Compound & System & Functional & Remark & Shortest Ni-Ni distance within the cluster [Å] & Shortest distance to a surface O atom [Å] & Net Bader charge on the cluster [e] & Net Hirshfeld spin moment on the cluster [μB] & Adhesion energy against the free cluster frozen in this shape (positive if bound) [eV] \\
\hline
a 6-atom Ni cluster on bare wurtzite ZnO(10-10) & lowest flat-lying form & r2SCAN+rVV10 & - & 2.30 & 1.86 & 0.73 & 6.0 & 7.91 \\
a 5-atom Ni cluster on bare rutile TiO2(110) & lowest flat-lying form & r2SCAN+rVV10 & depends on the slab's thickness & 2.43 & 1.96 & 1.23 & 0.0 & 7.90 \\
a 3-atom Ni cluster on Mo(110), with half a layer of O in threefold hollows (2×1) & lowest form found, including any reaction with the surface & r2SCAN+rVV10 & it reacts with the surface, and a lower structure may well be missing & 2.28 & 1.84 & 0.09 & 1.1 & 8.14 \\